DFT results

We ran r2SCAN on the Zn-W pair (Zn$_{Ga}$–W$_{In}$) in IGZO (P2/m) (row-type Ga/Zn order, net charge +2, at the In position surrounded by 6 O between 2.15 and 2.21 Å away) and found that its Bader partial charge q on one zinc atom lying 4.1 Å from the defect center is 1.34 e, its Bader partial charge q on one gallium atom lying 4.6 Å from the defect center is 1.94 e and its Bader partial charge q on one zinc atom lying 4.7 Å from the defect center is 1.34 e.
When the reaction [C4H9S]* + MoOF4 → F* + [C4H9S]MoOF3* at a full inhibitor layer of butanethiol (bound by BuSH → C4H9S* + ½ H2; 5.6 per nm²) on clean TiN(100) (A = 1.78 nm², P = 10 Pa) is calculated with transition-state theory on r2SCAN+rVV10 (remark: not checked against measurements; from a constrained structure, not a true saddle; in the adsorbed product the ligand only bridges to the surface; its electronic state is in doubt; other bonds change too; the adsorbed precursor is ionized, so this holds only at about one per cell; the product can fall back, so it assumes a further step that takes 1 s; the reference layer relaxed to a lower form; the top may be a constrained point on the way into the layer; with estimated vibrations), the common logarithm of the net per-site reaction rate in s⁻¹ at 250 °C, competition from other reactions ignored is -6.0, the common logarithm of the net per-site reaction rate in s⁻¹ at 400 °C, competition from other reactions ignored is -4.6 and the common logarithm of the net per-site reaction rate in s⁻¹ at 550 °C, competition from other reactions ignored is -4.3.
When gaseous V(O)Me (name: methyloxovanadium) is calculated with binary-encounter-Bethe (BEB) theory on Hartree-Fock orbitals with an ωB97M-V threshold (remark: not checked against measurements; Hartree-Fock's electronic state may differ from DFT's), the σ$_{max}$ (total electron-impact ionization) is 8.35 Å² and the electron energy at the peak of the ionisation cross section is 80 eV.
We ran r2SCAN+rVV10 on single Pb atom on freestanding pristine monolayer 1T-ZrS$_{2}$ (at the relaxed adatom position) (remark: the spin state depends on the k-mesh) and found that its site-projected moment of Pb (Hirshfeld scheme) is 0.04 Bohr magnetons and its total magnetisation is 2 Bohr magnetons.
We ran r2SCAN+rVV10 on MeSH adsorbed on bare NiAl(110) (adsorbed as the whole molecule, 1.08 per square nanometre) and found that its net atoms-in-molecules (Bader) charge on the adsorbate is 0.05 e and its work function change upon adsorption is -0.94 eV.
When the aqueous reaction H2O2 + Ga(OH)2(NHGa(OH)2(H2O))(H2O) → Ga(OH)2(OOH)(H2O) + Ga(OH)2(NH2)(H2O) (undissociated molecules at 1 mol/L in pure water, no explicit solvent) is calculated with r2SCAN-D4/SMD//B3LYP-D4 (remark: checked against only a few measurements), the Δ$_{r}$G(25 °C) is 0.4 kJ mol⁻¹.
When the model's 24 Hf atoms bonded to seven O in the orthorhombic Hf0.5Zr0.5O2 in a stack of orthorhombic Hf$_{0.5}$Zr$_{0.5}$O$_{2}$ slab between the (111) surfaces of two TiN electrodes is calculated with PBEsol on r2SCAN geometries (remark: atoms' shifts narrowly missed their lab check; one small model of the interface; the stack's own moments are left out; the shift's zero is unsure by a few tenths of an eV; the frozen core made Hf's shifts 21% too large in test molecules), the mean initial-state Hf 4f binding-energy shift (relative to the mean line 3 to 5.5 Å from the metal in the orthorhombic Hf0.5Zr0.5O2) is 0.02 eV, the lowest initial-state Hf 4f binding-energy shift (relative to the mean line 3 to 5.5 Å from the metal in the orthorhombic Hf0.5Zr0.5O2) is -0.42 eV and the highest initial-state Hf 4f binding-energy shift (relative to the mean line 3 to 5.5 Å from the metal in the orthorhombic Hf0.5Zr0.5O2) is 0.29 eV.
When polar orthorhombic (Pca21) ZrO2 with Gd on 6.25% of the cation sites and compensating vacancies on 1.56% of the O sites ((001) film at +1% biaxial strain, one quasi-random Zr30Gd2O63 cell, single domain, axis 1 the long one and 3 along the polarization as counted from fluorite) is calculated with r2SCAN+rVV10, the e33 (clamped-ion) is 0.59 C m⁻², the e33, ionic part is -2.17 C m⁻² and the clamped-ion elastic constant C33 is 410 GPa.